Calculated properties

| compound | symmetry | functional | single-crystal elastic constant C44 [GPa] | isotropic Poisson ratio (VRH) | longitudinal sound velocity vl (polycrystalline) [km s⁻¹] | transverse sound velocity vt of the polycrystalline aggregate [km s⁻¹] | θD from the mean sound velocity [K] |
|---|---|---|---|---|---|---|---|
| Mg3ZnTi2O8 | No. 166 | rigid-ion Morse (force field) | 68.82 | 0.293 | 8.123 | 4.396 | 662.2 |